Simulation summary

compound, symmetry, case, theory, calculated min. direct gap [eV]
trigonal GaAl2P3, P3m1, "(11-20)-oriented surface, 5.8 Å film", HSE06@PBE, 1.282
trigonal ordered CdS0.5Se0.5, P3m1, "(11-20)-oriented surface, 4.2 Å film", r2SCAN, 2.654
GaScN2, R3m, -, PBE, 2.359
monoclinic aluminum orthotantalate (AlTaO4), C2/m, "(001)-oriented surface, 18.6 Å film", r2SCAN, 4.371
Cd3S2Se, Imm2, -, HSE06, 1.854
tetragonal niobium(III) nitride (NbN), I41md, "(110)-oriented surface, 17.5 Å film", PBEsol, 0.285
orthorhombic InGaAlAs3, Imm2, "(010)-oriented surface, 8.2 Å film", PBE0@PBE, 2.516
Ge3Sn, R3m, "(11-20) surface, 8.5 Å film, hydrogen-capped", PBE, 0.722